Calculated properties

At the r²SCAN level, TiHf2SiO8 (space group I-4m2, #119) (6 GPa) shows a lowest optical phonon at the zone centre (negative if imaginary) of 92.13 cm⁻¹, a mean lattice thermal conductivity at 300 K of 5.665 W/(m K), a lattice thermal conductivity across the c axis at 300 K of 5.670 W/(m K), a lattice thermal conductivity along the c axis at 300 K of 5.655 W/(m K) and a mean lattice thermal conductivity at 300 K with a single isotope of each element of 5.679 W/(m K).
At the r2SCAN+D3(BJ) level, BrCl (space group Cmcm, #63) ((100) biaxial strain, ε∥ = +1%, ε⊥ = 0) (remark: doubtful: it relaxed to a cell whose proportions differ from the given one's by over 8%) shows a lowest optical phonon at the zone centre (negative if imaginary) of 14.01 cm⁻¹.